First-principles data

r2SCAN meta-GGA run on MgAg3Al in P21/c, (31-2) surface finished: surface energy σ = 1.0 J/m2
r2SCAN meta-GGA run on cubic Sc2OsIr (331) in Fm-3m finished: surface energy σ = 2.4 J/m2
r2SCAN meta-GGA run on Li6TaNbTe8 in P-4m2, (001) surface finished: surface energy σ = 0.2 J/m2
r2SCAN meta-GGA run on orthorhombic Bi2InTaO7 (011) in Imma finished: surface energy σ = 0.7 J/m2
r2SCAN+rVV10 run on LiAlSnSe4 in I-4, (110) surface finished: surface energy σ = 0.7 J/m2
r2SCAN+rVV10 run on Mg3HgO4 in Pmn21, (110) surface finished: surface energy σ = 1.3 J/m2
r2SCAN meta-GGA run on hexagonal YRh5 (21-30) in P6/mmm finished: surface energy σ = 2.0 J/m2
r2SCAN meta-GGA run on triclinic Y2CuGe4O12 (010) in P-1 finished: surface energy σ = 0.8 J/m2
r2SCAN meta-GGA run on Zr8C2N3 in C2/m, (20-1) surface finished: surface energy σ = 2.1 J/m2
r2SCAN+rVV10 run on rhombohedral In3Te (0001) in R-3m finished: surface energy σ = 0.5 J/m2
r2SCAN meta-GGA run on rhombohedral Sr2Mg2Cd15 (01-12) in R-3m (remark: perhaps lowered by a distortion) finished: surface energy σ = 0.7 J/m2
r2SCAN meta-GGA run on tetragonal PtTl2 (100) in I4/mcm finished: surface energy σ = 0.3 J/m2
r2SCAN+rVV10 run on monoclinic SrGa4Se7 (012) in Pc (remark: perhaps lowered by a distortion) finished: surface energy σ = 0.6 J/m2
r2SCAN meta-GGA run on spinel CdRh2O4 (111) finished: surface energy σ = 1.8 J/m2
r2SCAN meta-GGA run on CsCl-type LuMg (210) finished: surface energy σ = 1.2 J/m2
r2SCAN meta-GGA run on cubic Ta3Ru4Cu (100) in Im-3m finished: surface energy σ = 2.9 J/m2
r2SCAN meta-GGA run on Li2Ni5O9 in P1, (11-1) surface (remark: may be polar) finished: surface energy σ = 1.1 J/m2
r2SCAN+rVV10 run on monoclinic ZnBe2Te3 (010) in Cc finished: surface energy σ = 0.5 J/m2
r2SCAN+rVV10 run on tetragonal Cd5TeS4 (001) in I-4m2 finished: surface energy σ = 0.6 J/m2
r2SCAN meta-GGA run on rhombohedral magnesium orthotellurate (21-34) in R-3 finished: surface energy σ = 1.5 J/m2
r2SCAN meta-GGA run on rhombohedral K4BeAs2 (0001) in R-3m finished: surface energy σ = 0.2 J/m2
r2SCAN meta-GGA run on monoclinic BaZnGaF7 (100) in P21/c finished: surface energy σ = 0.5 J/m2
r2SCAN meta-GGA run on tetragonal Hg4CdTeSe4 (118) in I-4m2 finished: surface energy σ = 0.2 J/m2
r2SCAN meta-GGA run on hexagonal ScPdSn (10-11) in P-62c finished: surface energy σ = 1.2 J/m2